Simulation summary

We ran r²SCAN+rVV10 on the reaction CH3* + H* → CH4(g) (recombinative desorption) at neighbouring atoms of two dimers in one row (Si-CH3 and Si-H) on otherwise clean Si(001)-2×1 (2.36 nm² cell) and found that its d(C–H) at the TS (bond formed) is 1.41 Å, its transition-state interatomic distance of the Si–C bond broken in the reaction is 2.10 Å, its transition-state interatomic distance of the Si–H bond broken in the reaction is 1.91 Å and its lower bound on the imaginary frequency of the transition state is 1314 cm^-1.

When the reaction Ga(CH3)3(g) + H* → Ga(CH3)2* + CH4(g) (exchange with a surface group; the molecule's C atom bonds to the surface group's H atom, and the rest of the molecule stays on the surface) at a surface Ga atom on hydrogen-terminated GaN(0001) surface (θ_H = 0.75 ML, cell area 1.05 nm²) is calculated with r²SCAN+rVV10 (remark: other bonds change too), the d(C–H) at the TS (bond formed) is 1.31 Å, the transition-state interatomic distance of the Ga–C bond broken in the reaction is 2.22 Å, the transition-state interatomic distance of the Ga–H bond broken in the reaction is 2.07 Å and the lower bound on the imaginary frequency of the transition state is 884 cm^-1.

We ran r²SCAN+rVV10 on the reaction SiMe3(NHSiMe3) → C6H18NSi2* + H* (by C-H scission; SiMe3(NHSiMe3) = hexamethyldisilazane) on bare Ru(0001) (1.01 nm² cell) and found that its C–H separation at the saddle point for the bond that breaks is 1.45 Å, its lower bound on the imaginary frequency of the transition state is 882 cm^-1 and its zero-point energy of the transition state less that of the separated reactants is -0.18 eV.

When the reaction Si(nBu)(OH)3 → C4H11O3Si* + H* (by C-H scission; Si(nBu)(OH)3 = butyltrihydroxysilane) on bare W(110) slab (surface cell area 1.13 nm²) is calculated with r²SCAN+rVV10 (remark: crowded by its periodic images), the C–H separation at the saddle point for the bond that breaks is 1.47 Å and the lower bound on the imaginary frequency of the transition state is 955 cm^-1.

When the reaction SiH3(NiPr2) → C6H16NSi* + H* (by C-H scission; SiH3(NiPr2) = (diisopropylamino)silane) on bare Mo(110) slab (surface cell area 1.12 nm²) is calculated with r²SCAN+rVV10, the C–H separation at the saddle point for the bond that breaks is 1.55 Å and the lower bound on the imaginary frequency of the transition state is 1115 cm^-1.

When the reaction AlMe3 → C3H8Al* + H* (by C-H scission, on the surface's metal atoms; AlMe3 = trimethylaluminium) on bare TiN(100) slab (surface cell area 1.16 nm²) is calculated with r²SCAN+rVV10, the C–H separation at the saddle point for the bond that breaks is 1.80 Å, the lower bound on the imaginary frequency of the transition state is 809 cm^-1 and the zero-point energy of the transition state less that of the separated reactants is -0.09 eV.

We ran r²SCAN+rVV10 on the reaction SiMe3(NMe2) → C5H14NSi* + H* (by C-H scission, on the surface's metal atoms; SiMe3(NMe2) = (dimethylamino)trimethylsilane) on Cu(100), with half a layer of Cl in fourfold hollows (c(2×2)) (surface cell area 1.01 nm²) and found that its C–H separation at the saddle point for the bond that breaks is 1.81 Å, its lower bound on the imaginary frequency of the transition state is 463 cm^-1 and its zero-point energy of the transition state less that of the separated reactants is -0.10 eV.

When the reaction SiMe3(NMe2) → C5H14NSi* + H* (by C-H scission; SiMe3(NMe2) = (dimethylamino)trimethylsilane) on Co(0001) with 1 ML of H in fcc hollow sites (surface cell area 0.84 nm²) is calculated with r²SCAN+rVV10, the C–H separation at the saddle point for the bond that breaks is 1.88 Å, the lower bound on the imaginary frequency of the transition state is 787 cm^-1 and the zero-point energy of the transition state less that of the separated reactants is -0.08 eV.

When the reaction CH3* + H* → CH4(g) (recombinative desorption) at two neighbouring top atoms (Ge-CH3 and Ge-H) on otherwise H-terminated Si(111) (1.15 nm² supercell) is calculated with r²SCAN+rVV10, the d(C–H) at the TS (bond formed) is 1.42 Å, the transition-state interatomic distance of the Ge–C bond broken in the reaction is 2.23 Å, the transition-state interatomic distance of the Ge–H bond broken in the reaction is 1.92 Å and the lower bound on the imaginary frequency of the transition state is 1283 cm^-1.

We ran r²SCAN+rVV10 on the reaction Ru(EtCp)(NC4H4) → C11H12NRu* + H* (by C-H scission; Ru(EtCp)(NC4H4) = (ethylcyclopentadienyl)(pyrrolyl)ruthenium) on bare C54-TiSi2(001) (1.57 nm² cell) (remark: the slab has a lower form) and found that its C–H separation at the saddle point for the bond that breaks is 1.62 Å, its lower bound on the imaginary frequency of the transition state is 1146 cm^-1 and its zero-point energy of the transition state less that of the separated reactants is -0.18 eV.

We ran r²SCAN+rVV10 on the reaction Ru(chd)(CO)3 → C9H7O3Ru* + H* (by C-H scission; Ru(chd)(CO)3 = tricarbonyl(1,3-cyclohexadiene)ruthenium) on bare Pt(111) slab (surface cell area 1.07 nm²) (remark: its electronic state is in doubt) and found that its C–H separation at the saddle point for the bond that breaks is 1.65 Å and its lower bound on the imaginary frequency of the transition state is 766 cm^-1.